Simulation summary

With DFT (LDA), we obtain for orthorhombic PbO a computed electronic band gap of 1.91 eV. Measurements on it find a band gap of 2.8 eV (massicot).
Calculations on the (0 0 1) surface plane of Ti2Ag in No. 139 (slab thickness = 17.8 Å) with PET-OMat-S (machine-learned potential) yield a surface energy per unit area of 2.51 J m⁻².
With DFT-PBEsol, we obtain for ordered Al0.5In0.25Ga0.25P in No. 111 a hole effective mass (harmonic mean over directions) of 0.278 m₀, a highest zone-center phonon frequency of the computed cell of 422.8 cm⁻¹ and a ΔH_mix relative to In3GaP4 (P-43m) and Al3GaP4 (P-43m) of 7.353 meV per atom.
With DFT-PBEsol, we obtain for the (1 1 0) surface plane of CsCl-type AlFe (slab thickness = 8.0 Å) an electronic density of states near the Fermi level (within about 0.2 eV) of 0.970 states/eV per atom, a spin polarization near the Fermi level of -57.91 % and a largest local spin magnetic moment μ_spin of 1.964 Bohr magnetons.
Calculations on chlorine replacing selenium (site 3 of 3) in Zn6S2Se3Te in No. 6 (1 out of 6) with MACE-MPA-0+D3(BJ) (machine-learned potential) yield a substitution energy E_sub of 0.09 eV.
With DFT-r2SCAN, we obtain for a two-dimensional structure of Ge5SiAsP5 (remark: doubtful) a valence band maximum below the vacuum level of 5.95 eV.
With DFT-PBE, we obtain for Si5Ge3 in P-43m a theoretical density of 3.431 g/cm³, a mean NN distance of 2.400 Å, a cell length a of 5.577 Å, an average distance between Ge and its 4 nearest neighbours of 2.425 Å and an average distance between Si and its 4 nearest neighbours of 2.409 Å.
Calculations on ordered In0.5Ga0.5N in No. 8 with DFT-PBEsol yield an average distance between Ga and its 4 nearest neighbours of 1.979 Å.
Calculations on Ti2CoCu in No. 11 with DFT (LDA) (remark: without LO-TO splitting) yield a maximum zone-center phonon frequency (no LO-TO splitting) of 319 cm⁻¹.
With PET-MAD-S 1.6 (machine-learned potential), we obtain for Ta4C3N in No. 42 a formation energy from the elements of -0.59 eV/atom.
Calculations on neutral molybdenum on the platinum site in MoPt in No. 187 (-1% biaxial (0001) strain, 36-atom supercell, Pt-rich conditions) with DFT-PBEsol yield a formation energy E_f of 0.61 eV.
Calculations on K2Na2H4Se3S in Cm with DFT-r2SCAN yield a CBM effective mass of 0.36 m₀.
With PET-OMat-S (machine-learned potential), we obtain for the (0 1 0) surface plane of ordered Ta0.5Nb0.5As0.5P0.5 in No. 44 (slab thickness = 5.2 Å) a surface energy per unit area of 2.40 J m⁻².
With PBE+D3, we obtain for the (1 0 0) surface plane of PbMgO2 in No. 129 (slab thickness = 4.8 Å) a surface energy per unit area of 1.51 J m⁻².
With DFT-r2SCAN, we obtain for the (110) surface of Pb2SeTe in P4mm (12.7 Å film) a surface energy per unit area of 0.17 J m⁻².
Calculations on Zr2NbMn8Al in No. 156 with DFT-PBEsol yield an electronic density of states near the Fermi level (within about 0.4 eV) of 1.233 states/eV per atom.
With r²SCAN+SOC, we obtain for a neutral N vacancy (next to 1 Mo and 3 W) in WMoN2 in P3m1 (36-atom cell) an electronic density of states near the Fermi level (within about 0.4 eV) of 0.630 states/eV per atom.
Calculations on the (10-11) surface plane of D019 Mg0.75Cd0.25 (slab thickness = 3.7 Å) with DFT (LDA) yield a WF of 3.62 eV.
With PBE+D3(BJ), we obtain for the (1 0 0) surface plane of rutile GeO2 in No. 136 (slab thickness = 13.3 Å) an electron affinity of 6.29 eV.
With DFT-r2SCAN, we obtain for aluminum replacing hafnium in HfS2 in No. 122 (Al doping level: 10%) a total magnetization of the cell of 0.999 Bohr magnetons and a largest local spin magnetic moment μ_spin of 0.120 Bohr magnetons.
Calculations on SrCaTiMnO6 in No. 47 with SevenNet-l3i5+D3(BJ) (machine-learned potential) (remark: doubtful: the cell and its end members may not have kept one structure) yield a ΔH_mix relative to Sr2TiMnO6 (P4/mmm) and Ca2TiMnO6 (P4/mmm) of 0.426 meV per atom.
Calculations on CuS2 in No. 205 with DFT-PBEsol yield a formation energy from the elements of -0.20 eV/atom.
With MACE-MPA-0 (machine-learned potential), we obtain for a neutral Cl vacancy in a sheet of LuInAsCl (36-atom cell, from the pure elements) a formation energy E_f of 3.89 eV.
With WC, we obtain for MoP in No. 187 an electronic density of states near the Fermi level (within about 0.2 eV) of 0.390 states/eV per atom and an average Fermi velocity of 6.202 10⁵ m/s.
With PET-OMat-S (machine-learned potential), we obtain for GaAl2SbAs2 in No. 119 a volume of 25.8 Å^3/atom.
With r²SCAN+rVV10, we obtain for the (11-20) surface plane of ordered Sn0.5Ge0.5Se0.5Te0.5 in No. 160 (slab thickness = 4.2 Å) an electron affinity of 3.88 eV.
Calculations on tin replacing arsenic in RhAsI in No. 156 (1 out of 9) with SevenNet-l3i5 (machine-learned potential) (remark: doubtful: it includes the strain energy of another functional's geometry) yield a substitution energy E_sub of -0.15 eV.
With r²SCAN+rVV10, we obtain for Pb2SnSe3 in No. 71 (remark: doubtful: it includes the strain energy of another functional's geometry) a formation energy from the elements of -0.61 eV/atom.
Calculations on IrCo2CuAl4 in No. 166 with DFT-PBEsol (remark: doubtful) yield an electronic density of states near the Fermi level (within about 0.4 eV) of 0.465 states/eV per atom.
Calculations on lead replacing barium (site 1 of 2) in Ba3HfTi2O9 in No. 25 (1 out of 6) with DFT-HSE06 yield a computed largest spacing between adjacent energy levels near the Fermi level of 3.747 eV and a computed electronic gap between occupied and empty levels of 3.747 eV.
With DFT-PBEsol, we obtain for indium replacing gallium in Ti2Ga in No. 194 (1 out of 12) (remark: doubtful: it includes the strain energy of another functional's geometry) a substitution energy E_sub of 1.04 eV.
With DFT-PBEsol, we obtain for the (10-10) surface of CuBi in P63/mmc (7.5 Å film) a WF of 3.93 eV.